At the the RPA on the spins' coupling (on r²SCAN+U's orbitals) level, MnP3O9 (Cc) (remark: too small to rank the orders) shows an E_AFM − E_FM (RPA) of -1 meV per magnetic atom.
According to the RPA on the spins' coupling (on r²SCAN+U's orbitals), tetragonal perovskite PbVO3 has an E_AFM − E_FM (RPA) of -17 meV per magnetic atom and a RPA superexchange coupling across one anion of -4.3 meV.
At the the RPA on the spins' coupling (on r²SCAN+U's orbitals) level, A-site-ordered perovskite LaMn3Cr4O12 shows an E_AFM − E_FM (RPA) of -8 meV per magnetic atom.
According to the RPA on the spins' coupling (on r²SCAN+U's orbitals), iron oxybromide (Pmmn) has an E_AFM − E_FM (RPA) of -106 meV per magnetic atom.
According to the RPA on the spins' coupling (on r²SCAN+U's orbitals), CoH6C4O6 (P2_1/c) (remark: too small to rank the orders) has an E_AFM − E_FM (RPA) of -5 meV per magnetic atom.